| Formula | Symmetry | System | Method | Remark | Result |
|---|---|---|---|---|---|
| HfScW2V2 | Imm2 | - | SCAN | - | average DOS within approximately ±0.4 eV of the Fermi level 1.506 states/eV per atom |
| C15 Cu2Mg | - | - | PW91 | - | average DOS within approximately ±0.4 eV of the Fermi level 0.376 states/eV per atom |
| NiAs-type NiTe | P63/mmc | - | DFT-r2SCAN | - | average DOS within approximately ±0.4 eV of the Fermi level 0.585 states/eV per atom |
| trigonal BiRu3Hf3As2 | P3, no. 143 | V_As^{0} center (next to 6 Hf and 3 Ru), supercell of 27 atoms | DFT-PBE | - | average DOS within approximately ±0.4 eV of the Fermi level 0.475 states/eV per atom |
| cubic TiTa3C4 | Pm-3m, no. 221 | - | DFT-r2SCAN | - | average DOS within approximately ±0.4 eV of the Fermi level 0.291 states/eV per atom |
| cubic Ti2Ni | Fm-3m, no. 225 | Ti_Ni^{0} center, supercell of 24 atoms | DFT-PBE | - | average DOS within approximately ±0.4 eV of the Fermi level 1.610 states/eV per atom |
| tetragonal CuO | P42/mmc, no. 131 | N_O center, 1 in every 16 substituted | WC | - | average DOS within approximately ±0.4 eV of the Fermi level 0.534 states/eV per atom |
| orthorhombic Hf | Cmcm, no. 63 | - | DFT-r2SCAN | - | average DOS within approximately ±0.4 eV of the Fermi level 0.745 states/eV per atom |
| triclinic Zr4Hf3ON6 | P-1, no. 2 | close dopant pair | DFT-PBEsol | - | average DOS within approximately ±0.4 eV of the Fermi level 0.327 states/eV per atom |
| K4Sb3 | Cmcm | - | r2SCAN+D3(BJ) | - | average DOS within approximately ±0.4 eV of the Fermi level 0.315 states/eV per atom |
| Fe2PtNi9 | Cmmm | - | DFT-PBEsol | doubtful | average DOS within approximately ±0.4 eV of the Fermi level 1.091 states/eV per atom |
| CaGaGe | P63/mmc | - | DFT-PBE | - | average DOS within approximately ±0.4 eV of the Fermi level 0.197 states/eV per atom |
| trigonal AlTaHfC | P-3m1, no. 164 | - | DFT-PBE | - | average DOS within approximately ±0.4 eV of the Fermi level 0.327 states/eV per atom |
| monoclinic SnGeCSi9 | Cm, no. 8 | Co_Si center (site 6 of 9), doped with 3.7% cobalt | DFT-r2SCAN | - | average DOS within approximately ±0.4 eV of the Fermi level 0.159 states/eV per atom |
| orthorhombic Al3Pt2Nb | Pmc21, no. 26 | Ga_Pt center (11-fold site), 1 in every 8 substituted | DFT-PBE | - | average DOS within approximately ±0.4 eV of the Fermi level 0.465 states/eV per atom |
| FePtNi | Cm | neutral Ni vacancy (next to 3 Fe, 3 Ni and 6 Pt), 36-atom cell | DFT-PBE | - | average DOS within approximately ±0.4 eV of the Fermi level 0.991 states/eV per atom; electron spin polarization in an energy window around EF -49.69 %; M_tot per cell 46.48 Bohr magnetons; maximum spin magnetic moment on a single atom 2.973 Bohr magnetons |
| calcite-type VBO3 | R-3c, no. 167 | - | DFT-PBE | - | average DOS within approximately ±0.4 eV of the Fermi level 0.441 states/eV per atom; electron spin polarization in an energy window around EF 100 %; highest Gamma-point phonon wavenumber of the calculated cell 1154 cm^-1 |
| Si-II | - | Si_i^{0} center, supercell of 32 atoms | DFT-PBEsol | - | average DOS within approximately ±0.4 eV of the Fermi level 0.369 states/eV per atom |
| orthorhombic WTiO5 | Pmn21, no. 31 | F_O center (next to 1 Ti and 1 W), doped with 5% fluorine | optB88-vdW | - | average DOS within approximately ±0.4 eV of the Fermi level 0.137 states/eV per atom |
| monoclinic Pt3ZrSi4 | Pm, no. 6 | - | DFT-r2SCAN | - | average DOS within approximately ±0.4 eV of the Fermi level 0.420 states/eV per atom |
| monoclinic Ta4HfC5 | C2/m, no. 12 | B_C center (next to 6 Ta), 1 in every 15 substituted | DFT-PBEsol | - | average DOS within approximately ±0.4 eV of the Fermi level 0.281 states/eV per atom |
| monoclinic Co2ZrHfMg3Ba2 | Pm, no. 6 | - | DFT-r2SCAN | - | average DOS within approximately ±0.4 eV of the Fermi level 0.785 states/eV per atom |
| orthorhombic Sn2S3Te | Imm2, no. 44 | - | DFT-PBEsol | - | average DOS within approximately ±0.4 eV of the Fermi level 0.171 states/eV per atom |
| CuRh2Se4 | I41/amd | - | DFT-PBEsol | - | average DOS within approximately ±0.4 eV of the Fermi level 0.442 states/eV per atom |
| ScCu2N2Cl | P-6m2 | Zr substituting for Sc, 1 in 4 | DFT-PBEsol | - | average DOS within approximately ±0.4 eV of the Fermi level 0.740 states/eV per atom |
| Al3InSc2S3Te6 | - | 2D sheet | DFT-PBEsol | - | average DOS within approximately ±0.4 eV of the Fermi level 0.214 states/eV per atom |
| B2 MgAu | Pm-3m | - | SCAN | - | average DOS within approximately ±0.4 eV of the Fermi level 0.267 states/eV per atom |
| trigonal NbTaN | P31m, no. 157 | Sb_Ta center, doped with 11.1% antimony | DFT (LDA) | - | average DOS within approximately ±0.4 eV of the Fermi level 0.415 states/eV per atom |
| ZrAl3 | C2/m | - | DFT-r2SCAN | - | average DOS within approximately ±0.4 eV of the Fermi level 0.244 states/eV per atom |
| cubic Pt3V | Pm-3m, no. 221 | Ti_V center, doped with 25% titanium | DFT-r2SCAN | - | average DOS within approximately ±0.4 eV of the Fermi level 0.747 states/eV per atom; electron spin polarization in an energy window around EF 55.60 %; M_tot per cell 4.507 Bohr magnetons; maximum spin magnetic moment on a single atom 1.698 Bohr magnetons |
| TaWMo2P4 | Pmm2 | B substituting for P (next to 2 Mo and 4 Ta), 25% B | DFT (LDA) | - | average DOS within approximately ±0.4 eV of the Fermi level 0.414 states/eV per atom |
| orthorhombic Pb4AuPd3Na4 | C222, no. 21 | - | DFT-PBEsol | - | average DOS within approximately ±0.4 eV of the Fermi level 0.362 states/eV per atom |